Calculated properties

r2SCAN gives an extra Rh atom in amorphous As2Se3 (charge +1, mean over cells) (remark: a learned potential made the glass; the guest binds to a flaw of the glass in some cells) a Bader charge of Rh (at the start of migration) of 0.18 e, a net spin moment (at the start of migration) of 0.0 μB, a distance from Rh to its nearest atom (at the start of migration) of 2.40 Å and a strain energy of the glass (at the start of migration) of 2.19 eV.